Calculated properties

We ran DFT-PBEsol on interstitial F at the Σ5 (310)[001] symmetric tilt grain boundary in RhAl with the CsCl structure (one solute atom per 0.84 nm²) (remark: not checked against measurements) and found that its Rice-Wang strengthening energy per solute atom (positive = strengthening, negative = embrittling), solute in its most stable site on either fracture surface is -2.26 eV.
When the Si–Hf pair (neutral atoms, isolated) (lowest electronic state found, spin-unrestricted) is calculated with scalar-relativistic PBE0 (remark: unlike r2SCAN's), the 2M_S at R = 1.3 Å is 0.00 and the 2M_S at R = 1.6 Å is 0.00.
When the gas-phase reaction Hacac → CH3C(O)CHCCH2 + H2O (Hacac: acetylacetone (enol)) is calculated with CCSD(T)//PBE0-D3(BJ) (remark: not checked against measurements), the reaction enthalpy at 298 K is 160.8 kJ mol⁻¹.
We ran r2SCAN+rVV10 on Mo(CO)6 adsorbed on a full inhibitor layer of bis(dimethylamino)dimethylsilane (bound by SiMe2(NMe2)2 + H* → SiC4H12N* + C2H7N; 1.8 per nm²), less one molecule per cell, on a-Al2O3 (7.2 OH/nm²) (1.11 nm² cell) (remark: one patch of a glass that a learned potential made; the slab has a lower form) and found that its shortest distance from the molecule's O to the surface's H is 2.24 Å, its precursor Mo height relative to the top of the undisturbed layer (highest heavy atom) is 0.3 Å and its Bader charge of the adsorbate is -0.04 e.
We ran detailed balance with unit sticking on optB88-vdW//rev-vdW-DF2 on SiI4 adsorbate on Ru/Si-terminated RuSi(110) in the CsCl structure (remark: the same calculation in rev-vdW-DF2 missed its lab check on binding energies; a pose with a barely broken bond is lower; some starts fell apart, so it may be short-lived) and found that its common logarithm of the desorption rate coefficient k_des in s⁻¹ at 200 °C is 3.1, its common logarithm of the desorption rate coefficient k_des in s⁻¹ at 300 °C is 5.4 and its common logarithm of the desorption rate coefficient k_des in s⁻¹ at 400 °C is 7.0.
We ran r2SCAN on r2SCAN+rVV10 geometries on a freestanding (010)-oriented nonpolar Pbcn Hf0.5Zr0.5O2 thin film with a thickness of 6 cation layers (indexed on a 4.9 × 5.7 × 5.2 Å cell, Hf and Zr in alternate planes, with 1 H2O taken up on each face per 26 Å² cell) (remark: not checked against measurements; it may have no barrier to the lower form; only metastable) and found that its formation energy relative to monoclinic P21/c bulk and gas-phase H2O at 0 K is 272.0 meV per cation.
We ran r2SCAN-D4//ωB97X-D3(BJ) on gaseous FeBr(CO)3 (name: bromotricarbonyliron) (remark: not checked against measurements; a ground state's spin is unsure) and found that its vertical ionization potential is 8.70 eV, its adiabatic ionisation energy is 8.55 eV, its vertical electron affinity is 1.67 eV and its adiabatic electron affinity is 3.01 eV.
We ran r2SCAN with semicore states on an O atom (bonded to 3 In and 1 Zn at 2.01 to 2.33 Å) in amorphous mixed oxide of indium, gallium and zinc in the atomic proportions 4:2:3 (defect-free, quenched sample 1) (remark: such values missed their lab check; a learned potential made the glass) and found that its ¹⁷O quadrupole coupling C_Q (eQV_zz/h) is 2.54 MHz.
We ran TASK on r2SCAN geometries on Sb-doped Si3Ge (P-4m2, 2.08% of Si sites substituted, 7.5×10²⁰ cm⁻³) (ordered alloy, periodic array of neutral dopants, site beside 2 Si and 2 Ge, at the undoped r2SCAN lattice, site symmetry mm2, no spin-orbit coupling) (remark: not checked against measurements; another form is close in energy, and other methods may prefer it) and found that its M_rms·V_cell for dopant scattering of electrons (q = 0.57 Å⁻¹, states 0.21 eV from Ec) is 13 eV Å³.
When the reaction [C4H9S]* + Ru(EtCp)2 → EtCp* + [C4H9S]Ru(EtCp) (Ru(EtCp)2 = bis(ethylcyclopentadienyl)ruthenium) at a full inhibitor layer of butanethiol (bound by BuSH + OH* → C4H9S* + H2O; 3.1 per nm²) on a-Ta2O5 (4.7 OH/nm²) (1.27 nm² cell) is calculated with rev-vdW-DF2//r2SCAN+rVV10 (remark: not checked against measurements; one patch of a glass that a learned potential made; the separated products may be too high; the slab has a lower form), the ΔEr for non-interacting reactants going to non-interacting products is 1.59 eV.
We ran rev-vdW-DF2 on the reaction Ti(C2H4)F3* → TiF3* + C2H4* on Al-terminated γ-TiAl(110) and found that its Ti-C bond length in the transition state (breaking bond) is 3.82 Å, its magnitude of the imaginary frequency at the transition state in the rigid-slab approximation is 46 1/cm, its net Bader charge of the adsorbate at the transition state is -2.77 e and its ZPVE correction to the forward barrier height is -0.03 eV.
We ran RPBE on PBEsol geometries on tantalum replacing copper at the pure edge (1/2)⟨110⟩ dislocation in copper (Fm-3m, no. 225) (Burgers vector 1/2⟨110⟩, line along ⟨112⟩, glide plane (111), one defect per 8.7 Å of line) (remark: the same calculation in r2SCAN missed its lab check) and found that its segregation energy to the dislocation, sign chosen so that positive means attraction is 0.21 eV.
We ran r2SCAN on r2SCAN+rVV10 geometries on an O atom (bonded to C; 5.3 Å above the adsorbate-free surface's top heavy atom) of intact adsorbed Mo(CO)6 on bare monoclinic-phase HfO2 (-111) substrate (coverage 0.76 per nm²) and found that its ground-state Bader charge of O is -1.14 e, its q_Bader(O) with the core hole (hole charge included) is -0.68 e and its ΔN_Bader of the adsorbate (core-hole state minus ground state, overestimates charge transfer) is 0.16.
We ran harmonic transition-state theory on RPBE//rev-vdW-DF2 on the reaction Mo(cyclo[CCHCHCHCH])(Cp)* → Mo(Cp)* + cyclo[CCHCHCHCH]* on Mo(321) and found that its log10 of the forward rate constant in s⁻¹ at 200 °C is 10.0, its log10 of the forward rate constant in s⁻¹ at 300 °C is 10.5, its log10 of the forward rate constant in s⁻¹ at 400 °C is 10.9 and its log10 kb (s⁻¹ per site, unit coverages) at 300 °C is 11.0.
When HfO2 in the polar orthorhombic Pca2_1 structure with Al replacing 6.25% and Y replacing 6.25% of the cations, charge-balanced by vacancies on 3.12% of the O sites (stress-free, one quasi-random Hf28Al2Y2O62 cell) is calculated with DFT-PBEsol (remark: not checked against measurements; the polar phase is strongly distorted), the a-axis lattice constant is 5.193 Å, the unit-cell edge b is 5.049 Å and the unit-cell dimension along the c axis is 5.050 Å.
When a Ga atom (bonded to 5 O; 3.96 Å from the defect) at an O vacancy holding one H (charge +1; as H on metal; the missing O was bonded to 2 In, 1 Ga and 1 Zn; nearest metals Ga at 1.7 Å, In at 2.4 Å, Zn at 2.6 Å, In at 2.8 Å and Zn at 3.2 Å) in amorphous-phase InGaZnO4 is calculated with HSE06 on r2SCAN geometries (remark: such values missed their lab check; a learned potential made the glass), the ⁷¹Ga quadrupolar coupling constant C_Q is -7.0 MHz.
When COOH(ads) → CO(ads) + OH(ads) on Ni(111) is calculated with optB88-vdW//rev-vdW-DF2 (remark: the same calculation in rev-vdW-DF2 missed its lab check), the transition-state energy relative to the adsorbed reactant is 0.40 eV.
We ran DFT-HSE06 on substitutional N on the O site in amorphous In-Zn-O (In:Zn = 1:3) (at an O site originally bonded to Zn at 1.92 Å, Zn at 1.96 Å, Zn at 1.99 Å, Zn at 2.02 Å) (remark: a learned potential made the glass; not checked against measurements, and a related check on crystals missed; a single hole may be bound too weakly; one site in one model) and found that its effective electron–electron correlation energy U is -0.22 eV.
When a V_O filled by two H in amorphous In-Ga-O, In:Ga = 3:1 (mean over sites) is calculated with r2SCAN + transition-state theory (remark: a learned potential made the glass; not checked against measurements; in r2SCAN it would probably ionise first at some sites), the log10 of the hop rate (s⁻¹) for the lowest-barrier H jump between metal atoms, charge state 0, 100 °C is 3.1, the log10 of the hop rate (s⁻¹) for the lowest-barrier H jump between metal atoms, charge state 0, 250 °C is 6.0 and the log10 of the hop rate (s⁻¹) for the lowest-barrier H jump between metal atoms, charge state 0, 400 °C is 7.6.
When gaseous MoO2(OiPr) (name: isopropoxodioxomolybdenum) is calculated with binary-encounter-Bethe (BEB) theory on Hartree-Fock orbitals with an ωB97M-V threshold (remark: not checked against measurements; Hartree-Fock's electronic state may differ from DFT's), the rate coefficient for ionization by electron impact (Maxwell–Boltzmann distribution, k_BT_e = 2 eV) is 1.9e-16 m³/s, the rate coefficient for ionization by electron impact (Maxwell–Boltzmann distribution, k_BT_e = 3 eV) is 1.8e-15 m³/s, the rate coefficient for ionization by electron impact (Maxwell–Boltzmann distribution, k_BT_e = 5 eV) is 1.4e-14 m³/s and the rate coefficient for ionization by electron impact (Maxwell–Boltzmann distribution, k_BT_e = 10 eV) is 8.5e-14 m³/s.
We ran transition-state theory on HSE06-D3(BJ)//r2SCAN+rVV10 with a CCSD(T) cluster correction on the reaction Si2H6(g) → Si2H5* + H* (dissociative adsorption) at the two atoms of one dimer (bare Si and bare Si) on otherwise H-terminated Si(001)-(2×1) (2.36 nm² cell) (remark: r2SCAN+rVV10 missed its lab check on barriers) and found that its base-10 logarithm of the rate constant (s⁻¹) at 800 °C, with the adsorbed state as the initial state is 11.1 and its base-10 logarithm of the rate constant (s⁻¹) at 1000 °C, with the adsorbed state as the initial state is 11.3.
We ran transition-state theory on ωB97M-V//r2SCAN+rVV10 on the reaction O-H* + GaCl3 → O-GaCl2* + HCl on a-SiO2 (4.1 OH/nm²) (1.45 nm² cell, gas at 10 Pa) (remark: r2SCAN+rVV10 missed its lab check on sticking probabilities; one patch of a glass that a learned potential made; the reference surface relaxed to a lower form; the slab has a lower form) and found that its common logarithm of the rate coefficient for the reverse process (per second) at 250 °C is 11.4 and its base-10 logarithm of the reactive sticking coefficient, 250 °C is -1.2.
We ran RPBE//r2SCAN+rVV10 on the etch step *ReO3 + *F → ReO3F(g) (the Re is an adatom, and takes F from the terrace) on Re(0001) + 1.0 F nm⁻² (terrace) (1.05 nm² cell) (remark: not checked against measurements) and found that its reaction energy to the separated products is 0.75 eV.
We ran RPBE on rescaled r2SCAN geometries on a freestanding 0.61 nm (100) film of scandium trialuminide (Pm-3m, no. 221) (3 atomic layers, both faces Al-terminated, with 6 N atoms/nm² adsorbed in an ordered layer on the top face) (remark: this method missed its lab check on elements' work functions) and found that its WF (avg. of top and bottom faces) is 4.20 eV.